| compound | symmetry | theory | remark | ΔHf [eV per atom] |
|---|---|---|---|---|
| Sn2PtS6 | P-31m | GGA-PBEsol | doubtful: it includes the strain energy of another functional's geometry | -0.5 |
| Cd2Ge2PAs3 | C2 | PET-OMAD-S (machine-learned potential) | - | -0.1 |
| La2PtCu | Amm2 | MS1 | - | -0.7 |
| LaZrC | Pmmn | GGA-PBEsol | - | -0.4 |
| BeZn3SSe3 | P3m1 | GGA-PBEsol | - | -0.7 |
| Bi2Sb2S2TeSe3 | Cm | rVV10 | - | -0.3 |
| Lu2Te3 | P21/m | PBEsol+D3(BJ) | doubtful: it includes the strain energy of another functional's geometry | -1.2 |
| ordered CdSe0.5Te0.5 | P3m1 | GAM | - | -0.4 |
| CsNaO | P4/nmm | GGA-PBEsol | - | -1.1 |
| Cu2HgGeTe3Se | Cm | GGA-PBEsol | - | -0.1 |
| AuGaS2 | R-3m | LAK | doubtful: it includes the strain energy of another functional's geometry | -0.6 |
| Na2HgSiTe4 | I-42m | r²SCAN | - | -0.5 |